{"compound": "tetragonal ScHf4TaGe4", "space_group": "P4/m", "system": "(1 1 0) surface", "method": "r2SCAN", "specific surface energy [J m⁻²]": 1.76}